Simulation summary

compound	system	method	remark	NQCC C_Q for ¹⁷O [MHz]
amorphous InGaZnO4 (a-InGaZnO4)	O atom (bonded to 1 Ga and 2 Zn at 1.83 to 2.05 Å), pristine, quenched model 6	HSE06 on r2SCAN geometries	such values missed their lab check; a learned potential made the glass	4.04